DFT results

## Al2CuMg [Cmcm], r2SCAN structure, axes a < c < b
LAK + Boltzmann transport with a constant mean free path results
remark: not checked against measurements
transverse orbital magnetoresistance Δρ/ρ at Bλ = 100 T nm (averaged over three axes): 1.8 %
transverse orbital magnetoresistance Δρ/ρ at Bλ = 1000 T nm (averaged over three axes): 35 %
orbital Δρ/ρ (B ∥ I, three-axis average, Bℓ = 100 T nm): 0.96 %
orbital Δρ/ρ (B ∥ I, three-axis average, Bℓ = 1000 T nm): 18 %